Simulation summary

B8 BeTe, at a pressure of 5 GPa
functional: GFN1-xTB (tight binding)
mean atomic volume: 17.0 Å³ per atom

Ta7Ni in Im-3m, +1.5% biaxial strain in the (110) plane
functional: EAM (force field)
mean atomic volume: 17.5 Å³ per atom

WCo₄Al in F4̄3m
functional: DFT-r2SCAN
remark: doubtful
mean atomic volume: 12.0 Å³ per atom

Fe₂Cu₃Ge in P6₃/mmc
functional: DFT-PBEsol
mean atomic volume: 12.2 Å³ per atom